Within r²SCAN, CoY [Pnma] is found to have an elastic shear modulus of 28 GPa and a Young's modulus E of 73 GPa.

MnV5Nb2SiB4 [P4/mcc] was studied in r²SCAN, where its elastic shear modulus equals 189 GPa and its Young's modulus E equals 449 GPa.

Within r²SCAN, ordered Hf0.5Ti0.5N [R-3m] is found to have an elastic shear modulus of 178.2 GPa and a Young's modulus E of 439 GPa.

Mn3CaNa2Si6O18 [P1] was studied in r²SCAN+U, where its elastic shear modulus equals 50 GPa and its Young's modulus E equals 127 GPa.

Co2LiO4 [C2/c] was studied in r²SCAN+U, where its elastic shear modulus equals 81 GPa and its Young's modulus E equals 209 GPa.

Within r²SCAN+U, Mo2CrO6 [Pnnm] is found to have an elastic shear modulus of 109 GPa and a Young's modulus E of 282 GPa.

Within r²SCAN+U, Mn3NiLi2O8 [P4_332] is found to have an elastic shear modulus of 75 GPa and a Young's modulus E of 190 GPa.

Mo2ZnO7 [P-1] was studied in r²SCAN, where its elastic shear modulus equals 34 GPa and its Young's modulus E equals 84 GPa.

Within r²SCAN, Co2Si3 [P-3m1] is found to have an elastic shear modulus of 106 GPa and a Young's modulus E of 273 GPa.

Within r²SCAN+rVV10, MnRbP [P4/nmm] is found to have an elastic shear modulus of 21 GPa and a Young's modulus E of 51 GPa.

W2MnBa4LiO12 [P3m1] was studied in r²SCAN+U, where its elastic shear modulus equals 55 GPa and its Young's modulus E equals 140 GPa.

Within r²SCAN, CaYAlO4 (calcium yttrium aluminate) [I4mm] is found to have an elastic shear modulus of 116 GPa and a Young's modulus E of 287 GPa.

NbO2F (niobium dioxide fluoride) [Im-3] was studied in r²SCAN, where its elastic shear modulus equals 18 GPa and its Young's modulus E equals 49 GPa.

Within r²SCAN, Pt8CrW3 [Pmmm] is found to have an elastic shear modulus of 135 GPa and a Young's modulus E of 349 GPa.

Th5CdTe4 [P4/mmm] was studied in r²SCAN+rVV10, where its elastic shear modulus equals 46 GPa and its Young's modulus E equals 117 GPa.

Within r²SCAN+rVV10, ZrP2O5F4 [P2_1/m] is found to have an elastic shear modulus of 11 GPa and a Young's modulus E of 28 GPa.

Within r²SCAN, Th2BaO2N2 [R-3m] is found to have an elastic shear modulus of 58 GPa and a Young's modulus E of 151 GPa.

Within r²SCAN+U, Mg11Mn7V6O24 [P-4m2] is found to have an elastic shear modulus of 102 GPa and a Young's modulus E of 256 GPa.

Within r²SCAN, MnTi3Zr3Sb2 [P-62m] is found to have an elastic shear modulus of 63 GPa and a Young's modulus E of 159 GPa.

Ba3Sc2GeV2AsO5 [I4mm] was studied in r²SCAN, where its elastic shear modulus equals 48 GPa and its Young's modulus E equals 122 GPa.

Within r²SCAN, KSbF6 (potassium hexafluoroantimonate(V)) [Fm-3m] is found to have an elastic shear modulus of 5 GPa and a Young's modulus E of 14 GPa.

Within PBEsol, ThC [P-3m1] is found to have an elastic shear modulus of 61 GPa and a Young's modulus E of 159 GPa.

Nb3ZrC4 [R-3m] was studied in r²SCAN, where its elastic shear modulus equals 205 GPa and its Young's modulus E equals 498 GPa.

Within r²SCAN, ThAl2YO5N [Pmc2_1] is found to have an elastic shear modulus of 129 GPa and a Young's modulus E of 321 GPa.